## Nb6AlSn (No. 200), (321) face
r²SCAN results
γ_surf: 2.16 J m⁻²

## Y12Co6Cu (No. 204)
r2SCAN, from the optical spectrum results
intraband plasma frequency: 1.47 eV